Calculations on Mg7O8Zn (space group P2/m) with PBE yield a hole mass (harmonic mean over directions) of 2.507 m_e. Calculations on 1T-hafnium disulfide (space group P-3m1) (+3.38% shear strain between [1-100] and [0001]) with LAK yield a hole mass (harmonic mean over directions) of 0.665 m_e. With PBE, we obtain for MgO5Zn4 (space group Cm) (-3.6% biaxial strain in the (100) plane) (remark: doubtful: the differences between the cells may be largely numerical noise or rounding) a hole mass (harmonic mean over directions) of 0.538 m_e. Calculations on HfS4Sn (space group P3m1) with rev-vdW-DF2 yield a hole mass (harmonic mean over directions) of 0.860 m_e, a shear modulus (Hill average) of 22.15 GPa, a Young's modulus (Hill average) of 55.12 GPa, an elastic constant C11 of 132.1 GPa and an elastic constant C12 of 29.75 GPa.